Simulation summary

We ran GGA-PBEsol on CoFeTi2 (space group P4/mmm) and found that its magnetic moment is 0.2 μB per atom.